Simulation summary

1. ferroelectric Pca2_1 Hf0.5Zr0.5O2(001) film sandwiched between O-terminated IrO2(100) electrodes under short-circuit conditions, 8 cation planes thick, ordered alloy, rutile IrO2 strained to fit the film, abrupt single-domain model, polarization counted from cubic fluorite, with 1 O removed for each outermost cation at its top interface, polarized away from the top interface, planes counted from the interface that the polarization points away from: r2SCAN+rVV10 (remark: not checked against measurements; an electrode reconstructed) mean cation Bader charge in cation plane 7 2.66 e, mean cation Bader charge in cation plane 8 2.62 e